First-principles data

## Ru$_{4}$Pb$_{4}$O$_{13}$ (space group I$\bar{4}$m2), neutral Pb-site vacancy, 42-atom cell, μ$_{i}$ = μ$_{i}$(pure element)
SevenNet-l3i5 (machine-learned potential) results
ΔE$_{f}$: 2.1 eV